## decomposition of surface-bound BHCl₂ to surface-bound BCl₂ and hydrogen adatom on Mo(321)
rev-vdW-DF2 results
remark: a reactant or product has no intact minimum
B-H distance in the transition state (breaking bond): 1.84 Å
magnitude of the transition state's imaginary frequency (rigid slab): 854 cm-1
net Bader charge on the adsorbate in the transition state: -0.93 e
zero-point correction to the forward barrier: -0.10 eV